At the r²SCAN level, cubic osmium sulfide OsS$_2$ (Pa$\bar{3}$) (keeping the FeS$_2$ lattice) shows an isotropic shear modulus μ (Hill approximation) of 188.4 GPa, a Young's modulus E in the Hill approximation of 483.3 GPa, a C$_{11}$ of 739.6 GPa, a C$_{12}$ of 186.4 GPa and a C$_{44}$ of 145.0 GPa.